DFT results

1. tetragonal Fe₇Sn (I4/mmm, tetragonal), keeping the Fe₇Ge lattice: GGA-PBEsol (remark: doubtful) DOS within ~0.2 eV of EF 1.119 states/eV per atom, spin polarisation near the Fermi level -15.52 %, largest local magnetic moment (spin contribution) 1.895 μ_B
2. tetragonal ordered Hf₀.₅Ti₀.₅Pd₂ (P4₂/mmc, tetragonal): OFR2 (remark: doubtful: it includes the strain energy of another functional's geometry) relative energy vs. Cmmm ordering -6.436 meV/atom
3. Nb2Mn3Pd (P63/mmc): r²SCAN E_f 0.1 eV per atom
4. tetragonal Ba₂Ca₂PBiS (I4mm, tetragonal): rSCAN theoretical direct band gap 0.667 eV
5. hexagonal Hf₃Co₂Ni₃ (P-62m, hexagonal): GGA-PBEsol cell volume per atom 14 Å3/atom
6. monoclinic Pt₂CuAl (P2/m, monoclinic), +2% [001] uniaxial strain: v2-sregTM DOS within ~0.2 eV of EF 0.472 states/eV per atom, Fermi velocity averaged over the Fermi surface 5.220 10⁵ m/s
7. gamma′-Ni₃Al (Pm-3m, cubic): HSE E_f -0.5 eV per atom; vs lab value: formation enthalpy = -153 kJ/mol (298 K, Knudsen effusion mass spectrometry)
8. orthorhombic NbPd₂ (Immm, orthorhombic), (001) plane strained biaxially by -1.2%: PET-OMat-S (machine-learned potential) cell volume per atom 16 Å3/atom